With r2SCAN molecular dynamics, we obtain for the recoil ejection of H from the surface of diamond(100)-(2×1), with one H on each dimer atom (single trajectory, topmost H bonded to 1 surface C atom and given 4.908 eV of kinetic energy along the outward normal, 1.01 nm² supercell, T = 0 K) a greatest force pulling the H back of 4.23 eV/Å, a rise of the H at the greatest force of 0.44 Å, an angle of its flight from the normal (as the H comes clear) of 16 degrees, a kinetic energy of its lateral motion (as the H comes clear) of 0.02 eV, a kinetic energy of the slab (as the H comes clear) of 0.13 eV and a largest displacement in the slab (as the H comes clear) of 0.08 Å.